| crystal | space group | case | functional | remark | result |
|---|---|---|---|---|---|
| V2GaC | P63/mmc | - | RPBE + Boltzmann transport | the same calculation in r2SCAN missed its lab check | phonon-limited resistivity at 373 K (along a) 23.6 μΩ cm; phonon-limited resistivity at 373 K (along c) 48.9 μΩ cm; phonon-limited resistivity at 373 K (averaged over directions) 28.5 μΩ cm |
| amorphous Ga-Zn mixed oxide with a molar Ga-to-Zn ratio of 1:5 | - | O atom (bonded to 1 Ga and 2 Zn; 2.60 Å from the defect) at an O vacancy holding two H (charge +2; as one H on metal and a hydroxyl; the missing O was bonded to 4 Zn; nearest metals Zn at 2.1 Å, Zn at 2.2 Å, Zn at 2.3 Å, Zn at 2.8 Å and Zn at 3.7 Å) | DFT-r2SCAN | not checked against measurements; a learned potential made the glass; without the cell's charged background, about 0.2 eV higher per unit of positive charge; with the core hole its sign may differ | initial-state O 1s binding-energy shift (relative to its element's mean in the defect-free film) 0.11 eV; initial-state O 1s binding-energy shift (relative to the same atom without the defect) 0.27 eV |
| freestanding (111)-oriented film of cubic HfO2 (P-43m, 5 cation layers thick) | - | at -1.5% biaxial strain, bare, held to its symmetry | one-shot HSE06 on r2SCAN+rVV10 orbitals and geometries | not checked against measurements; keeps its phase only while its symmetry is held; the k-mesh can miss a band edge | ionisation energy (polarization's positive face) 7.97 eV; ionisation energy (polarization's negative face) 8.05 eV; electron affinity (polarization's positive face) 2.19 eV; electron affinity (polarization's negative face) 2.27 eV; calculated band gap (counting any surface states) 5.8 eV |
| amorphous indium gallium zinc oxide with an atomic ratio of In:Ga:Zn = 1:3:2 | - | O atom (bonded to 1 Ga and 2 Zn; 3.97 Å from the defect) at interstitial H (charge -1; as a hydroxyl; nearest metals Ga at 2.5 Å, Zn at 2.5 Å, Ga at 2.6 Å, In at 3.0 Å and Zn at 3.4 Å) | DFT-r2SCAN | such values missed their lab check; a learned potential made the glass; metals trap two of the electrons, and in HSE06 such forms are almost never as stable as charge +1 | quadrupole coupling C_Q of ¹⁷O 5.38 MHz; field-gradient asymmetry η 0.37 |
| NH-precovered Mo(110) (9.1 NH per nm²) with adsorbed Mo(C6H6)2 | - | lateral cell area: 1.75 nm² | rev-vdW-DF2 | the layer rearranges into a higher form than its reference, and a lower one may exist | shortest bond from adsorbate C to surface Mo 2.30 Å; longest Mo-C bond length within the adsorbate 2.39 Å; longest C-C bond length within the adsorbate 1.50 Å |
| gaseous SeCl2 | - | name: selenium dichloride | binary-encounter-Bethe (BEB) theory on Hartree-Fock orbitals with an ωB97M-V threshold | not checked against measurements | peak total electron-impact ionization cross section 10.1 Å²; electron energy at the peak of the ionization cross section 66 eV |
| single gas-phase pair of neutral H and N atoms | - | collision treated classically, repulsive wall only, lowest state found, as a function of relative translational energy | scalar-relativistic r2SCAN | not checked against measurements | momentum-transfer cross section (at 100 eV) 0.379 Å²; momentum-transfer cross section (at 300 eV) 0.142 Å²; momentum-transfer cross section (at 1000 eV) 0.0333 Å² |
| clean W(110) surface | - | tetrakis(dimethylamido)hafnium adsorbed on a full inhibitor layer of CF3COOH (bound by CF3COOH → C2OF3* + O* + ½ H2; 3.4 per nm²), less one molecule per cell,, slab cell with a surface area of 1.48 nm² | transition-state theory on optB88-vdW//r2SCAN+rVV10 | not checked against measurements; the adsorbed precursor is ionized, so this holds only at about one per cell; with estimated vibrations | Arrhenius activation energy of molecular desorption (250 °C) 1.56 eV; log10 of the rate constant of molecular desorption in s⁻¹ (150 °C) 0.5; log10 of the rate constant of molecular desorption in s⁻¹ (250 °C) 4.1; log10 of the rate constant of molecular desorption in s⁻¹ (350 °C) 6.5 |
| the gas-phase dissociation 4-NCC6H4NH2⁺ → C6H6N⁺ (SMILES Nc1cc[c]cc1) + CN | - | parent molecule: 4-aminobenzonitrile | ωB97M-V//ωB97X-D3(BJ) | not checked against measurements | dissociation energy at 0 K 5.62 eV |
| the reaction Ta(CH3)3(NH2)Cl2* + H* → Ta(CH3)2(NH2)Cl2* + CH4* on N-terminated ε-TaN(10-11) | - | - | RPBE//rev-vdW-DF2 | a bond is so stretched that an adsorbate may be little more than its pieces; a pose with a barely broken bond is lower; the barrier may be far too high, as the path may not begin at the reactant's lowest pose; the path may not begin at the reactant's pose | activation barrier from the separately adsorbed reactants 1.39 eV |
| clean (010)-oriented NiSi surface (Pnma convention, b shorter than a and c) | - | surface Ni atom (bonded to 4 Si, and to 2 C of the adsorbate; 0.3 Å above the adsorbate-free surface's top heavy atom) beside intact adsorbed thiophene, adsorbate coverage of 0.89 per nm² | PBEsol ΔSCF on r2SCAN+rVV10 geometries | its lab check passed, but had no case like this; the thin slab distorts; the surface is metastable, as it has a lower form; its calibration, in a metal, may not carry over | core-level Ni 2p3/2 binding energy (from the Fermi level, calibrated to one measured line) 853.19 eV |
| RP-type layered perovskite Sr5Ti4O13 | - | (001) film at +0.5% biaxial strain, space group Ccc2, the ideal Ruddlesden-Popper cell's axes a ≤ b | PBEsol on r2SCAN+rVV10 geometries | not checked against measurements; its symmetry isn't settled | mean Born effective charge of Sr along a 2.48 e; mean Born effective charge of Sr along b 2.48 e; mean Born effective charge of Sr along c 2.65 e; mean Born effective charge of Ti along a 7.08 e; mean Born effective charge of Ti along b 7.08 e; mean Born effective charge of Ti along c 6.46 e |
| single H adatom on a freestanding 1T-PtS2 monolayer | - | - | rev-vdW-DF2 | not checked against measurements | binding energy of the free neutral atom to the sheet (positive if bound) 1.60 eV |
| Si-N bond breaking by F⁻(aq) in SiCN modeled as a Si(OH)3-NHSi(CH3)3 cluster | - | 3 additional explicit water molecules, 1 M etchant, associative mechanism | ωB97M-V/SMD//B3LYP-D4 | this method missed its lab check; in ωB97M-V/SMD it lies below a neighboring minimum, so is no barrier from that side | Gibbs energy of the first transition state relative to the separated reactants (Si-F forms, 25 °C) 40.3 kJ/mol |
| OH-covered SiO2 (101) surface (α-cristobalite model) with 4.9 (Si-O)3Si-OH groups per nm² | - | etch step (*NH)2(*O)SiF + HF(g) + HF(g) → (*NH)(*O)SiF2···*NH2 + HF(g) (HF adding across the Si-N back bond, with a second HF as the proton's relay; NH in place of two of the site's O neighbours), A = 1.63 nm² per surface cell | ωB97M-V//r2SCAN+rVV10 with a CCSD(T) cluster correction | r2SCAN+rVV10 missed its lab check on barriers; a higher saddle may lie on the way; the saddle covers only a later part of the step | activation barrier (from the adsorbed state) 0.46 eV; transition-state energy (relative to the separated reactants) -0.34 eV |
| amorphous Al2O3 surface with an OH density of 7.2 nm⁻² | - | reaction MoCl5 → MoCl4* + Cl* at a full inhibitor layer of isopropanol (bound by iPrOH + OH* → C3H7O* + H2O; 3.6 per nm²), less one molecule per cell,, 1.11 nm² surface unit cell, gas-phase pressure of 10 Pa | transition-state theory on optB88-vdW//r2SCAN+rVV10 | not checked against measurements; a product has no bond to the surface, and might desorb; a surface atom is drawn up, over an unknown barrier; from a constrained structure, not a true saddle; one patch of a glass that a learned potential made; other bonds change too; the product can fall back, so it assumes a further step that takes 1 s; the slab has a lower form; with estimated vibrations | log10 of the net rate per site in s⁻¹, ignoring competing reactions (250 °C) 2.5; log10 of the net rate per site in s⁻¹, ignoring competing reactions (400 °C) -1.1; log10 of the net rate per site in s⁻¹, ignoring competing reactions (550 °C) -3.4 |